Computed values

Q: What does r²SCAN give for cleavage on the (0001) plane of Ru (space group P63/mmc) (remark: this method missed its lab check; leaves out plastic flow and lattice trapping)?
A: The K_Ic (Griffith) is 1.82 MPa m^0.5.